DFT results

* gaseous CH3CHF, name: 1-fluoroethyl radical: binary-encounter-Bethe (BEB) theory on Hartree-Fock orbitals with an ωB97M-V threshold maximum of the total ionization cross section σ_ion(E) for electron collisions 5.90 Å²
* Cl on S's site near the interface of amorphous HfO2 on monolayer MoS2, 1.3 Å from interface 1, on the MoS2 monolayer side: r2SCAN+rVV10 (remark: one site in one model; a metastable level in HSE06; includes a wider rearrangement of the stack; a broken-symmetry spin state; its depth differs with its charge; the same calculation in HSE06 missed its lab check) Fermi level at the -1/-2 charge-state crossover, relative to the monolayer MoS2 VBM 1.31 eV
* initially bare Si0.5Ge0.5(100), with buckled dimers (p(2×2)), after adsorbing 8.2 Br per nm², reaction HBr(g) → Br(surface) + 1/2 H2(g), cell area 1.23 nm²: rev-vdW-DF2//r2SCAN+rVV10 (remark: r2SCAN+rVV10 missed its lab check on metals; a rebuilt layer, which a real surface needn't reach; one random arrangement of the alloy) ΔEr averaged over coverage from 0 to this value -1.26 eV
* elementary step N2H4* → NH2NH* + H* on NH-covered Mo(110) with 7.1 preadsorbed NH per nm², A = 1.12 nm²: RPBE//rev-vdW-DF2 (remark: the layer rearranges into a lower form than its reference; the layer has a lower arrangement that the search missed; the layer rearranges into a higher form than its reference, and a lower one may exist; the search may have missed a lower arrangement of the layer) reverse barrier height, Eb,rev, from products at infinite separation on the surface 1.79 eV
* corundum (Al2O3), O vacancy (V_O), total magnetic moment 1 μB for q = -1 and 0 μB for q = -2: HSE06 (remark: one charge is never the lowest (negative U); such values missed their lab check) FWHM at 0 K of the luminescence from hole capture by a centre of charge -2 0.71 eV
* Cu(111) (clean surface), reaction RuO4 → RuO3* + O* at a full inhibitor layer of benzotriazole (bound by benzotriazole → C6H4N3* + ½ H2; 4.7 per nm²), less one molecule per cell,, supercell area of 1.48 nm²: r2SCAN+rVV10 (remark: not checked against measurements; the inhibitors move aside, over an unknown barrier) reaction energy before product desorption, relative to the separated reactants -2.38 eV
* amorphous In-Ga-Zn oxide (In:Ga:Zn = 5:1:6): TASK (remark: a learned potential made the glass; not checked against measurements) mean effective mass of electrons 0.262 m_e
* phosphosilicate glass with one P to eight Si (modelled as Si32P4O74), reaction Si-O + HBr → Si-Br + H-O of one molecule with one Si-O bond, at one 1.63 Å bond picked for a low product, with the attacked Si bonded to 4 O, and the leaving O to 2 Si at an angle of 137° to the bond, in the product: r2SCAN+rVV10 (remark: the glass is a bond-switching model) Si–O distance for the scissile bond (attacked to departing atom) 3.27 Å, separation between the Si under attack and the incoming molecule's Br 2.19 Å, d(Br_molecule–H_transferred) 5.15 Å, distance between the leaving O and the transferred H 0.97 Å
* Si(111) covered by 1 ML Cl (one per top Si atom), etch step Cl2(g) → Cl (held as an anion, near the surface but with no covalent bond to it) + Cl (on its neighbour Si and a further Si), with the surface's Si-Si parted (the first reaction of Cl2 near the Si-Si back bond of (*Si)3SiCl), cell area 1.15 nm²: rev-vdW-DF2//r2SCAN+rVV10 (remark: r2SCAN+rVV10 missed its lab check on barriers; another bond may react more easily) activation barrier relative to the adsorbed state 1.52 eV, TS energy relative to separated reactants 1.38 eV, Eb,rev 0.17 eV, overall activation barrier (maximum energy increase from any state to a subsequent one) 1.52 eV
* amorphous InGaZnO_x (In/Ga/Zn molar ratio 1/1/2), O atom (bonded to 1 In, 1 Ga and 2 Zn; 3.49 Å from the defect) at interstitial H (charge -1; as a hydroxyl; nearest metals Ga at 2.4 Å, In at 2.7 Å, In at 2.8 Å, Zn at 3.0 Å and In at 3.0 Å): r²SCAN (remark: such values missed their lab check; a learned potential made the glass; it may ionize in a larger cell; metals trap two of the electrons, and in HSE06 such forms are almost never as stable as charge +1; includes a lasting rearrangement of the glass) C_Q(¹⁷O) -1.65 MHz, EFG tensor asymmetry 0.85
* one Ta atom on free-standing pristine monolayer 1T-HfSe2, at the transition state for passing through: r2SCAN+rVV10 structural deformation energy of the sheet 4.96 eV
* carbon-depositing step CH2CC(C)CHCHC* → CH2CCCHCHC* + C* on mixed nickel/silicon-terminated NiSi(111): RPBE//rev-vdW-DF2 transition-state energy relative to the adsorbed reactant 1.53 eV